PBE gives RhCuAl2 in P4mm (+2% biaxial strain in the (001) plane) (remark: doubtful) an out-of-plane strain ε_⊥ for the (001) orientation of -1.459 %.
r²SCAN+rVV10 gives AlO₃V in No. 221 an atomic volume of 9.2 Å^3/atom.